Calculated properties

## α-cristobalite SiO2 (101) with silanol number αOH = 4.9 nm⁻² (single silanols), C atom (in C7H13HfN2; bonded to H, 2 C and Hf; one of 5 alike) of the adsorbed product of the step O-Hf(C5H5)(NMe2)2* + NH3 → O-Hf(C5H5)(NH2)(NMe2)* + HNMe2 (earlier: HfCp(NMe2)3 binds at O-H and loses NMe2 as HNMe2), coverage 0.61 per nm²
HSE06 ΔSCF on r2SCAN+rVV10 geometries results
remark: its lab check passed, but had no case like this; the product may have lower forms
core-level C 1s binding energy (from the vacuum level of the adsorbate-free surface, calibrated to one measured line): 290.64 eV